Simulation summary

1. orthorhombic ZrNb3CrN5 in Imm2, #44: PBEsol+SOC theoretical energy band gap 0.00 eV
2. orthorhombic ordered CdSn0.5Si0.5As2 in Aem2, #39: r2SCAN0 theoretical energy band gap 1.24 eV
3. CdMg7S6Se2 in P3m1, +1% biaxial strain in the (0001) plane: DFT (r2SCAN) hole conductivity effective mass (directional harmonic mean) 0.715 m₀, total energy per atom referenced to zero strain 1.453 meV atom⁻¹, mean in-plane normal stress in the tension-positive convention 1.022 GPa
4. monoclinic MoTa2SnSe8 in P2/m, #10: BEEF-vdW near-Fermi-level density of states (DOS, window half-width ≈ 0.4 eV) 0.302 states/eV per atom